Simulation summary

With rVV10, we obtain for a neutral Te-on-Cu antisite defect (11-fold site) in monoclinic dicopper telluride (Cu2Te) [C2/m, no. 12] (24-atom cell, Cu-rich) a defect formation energy of 1.76 eV.
Calculations on O-site C in rhombohedral Ba2LaRuO6 [R-3, no. 148] (1 in 18) with r2SCAN (remark: not the ground state) yield a theoretical largest energy gap near the Fermi level of 0.793 eV and a theoretical energy gap between occupied and unoccupied states of 0.793 eV.
With PBEsol, we obtain for the (10-10) surface of NbFe3Ga2 [P-3m1] (10.7 Å film) a work function φ of 4.08 eV.
With PBEsol, we obtain for trigonal VSnGe [P3212, no. 153] an average volume per atom of 16.7 Å³/atom.
Calculations on Fe-site Ni in monoclinic H2FePO5 [C2/c, no. 15] (1 in 4) with LDA (remark: not the ground state; doubtful: it includes the strain energy of another functional's geometry) yield a substitution energy E_sub of 1.65 eV.
With MACE-MPA-0 (machine-learned potential), we obtain for the tetragonal Ti3Rh2Pd(110) surface [P4/mmm, no. 123] (4.1 Å film) an E_surf of 1.81 J/m².
With r2SCAN, we obtain for the tetragonal Sr2SnSb2(100) surface [P4/mbm, no. 127] (8.2 Å film) a theoretical energy band gap of 0.00 eV.
With BEEF-vdW, we obtain for Ni-site C in γ-dinickel orthosilicate (1 in 16) a cell spin magnetic moment of 30 μ_B and a largest local spin magnetic moment μ_spin of 1.598 μ_B.
Calculations on a 2D sheet of TaMoSe3Te with HISS yield an E_vac − E_VBM of 5.77 eV.
With PBEsol, we obtain for the neutral O self-interstitial in orthorhombic RuIrO4 [Cmmm, no. 65] (24-atom cell) a density of electronic states g(E) within roughly 0.4 eV on either side of the Fermi level of 0.524 states/eV per atom.
With WC, we obtain for the monoclinic LaPbO2Cl(001) surface [P21/m, no. 11] (15.8 Å film) (remark: doubtful: it includes the strain energy of another functional's geometry) an E_surf of 0.38 J/m².
With HISS, we obtain for the hexagonal HfPdNiAl(11-20) surface [P-6m2, no. 187] (8.3 Å film) a density of electronic states g(E) within roughly 0.2 eV on either side of the Fermi level of 0.369 states/eV per atom.
With HSE06, we obtain for the orthorhombic Ca2MgO3(001) surface [Immm, no. 71] (9.8 Å film) a theoretical energy band gap of 3.10 eV.
Calculations on Yb-site Hf in monoclinic YbH2O2Cl [P21/m, no. 11] (25% Hf) with PBEsol yield a density of electronic states g(E) within roughly 0.4 eV on either side of the Fermi level of 2.255 states/eV per atom.
Calculations on orthorhombic YAlGeO5 [Pbam, no. 55] with r2SCAN0 yield a theoretical largest energy gap near the Fermi level of 7.106 eV and a theoretical energy gap between occupied and unoccupied states of 7.106 eV.
With r2SCAN, we obtain for the neutral Nb vacancy in hexagonal Nb2IrCo3 [P63/mmc, no. 194] (36-atom cell) a spin polarization around the Fermi energy of -13.60 % and a largest local spin magnetic moment μ_spin of 1.668 μ_B.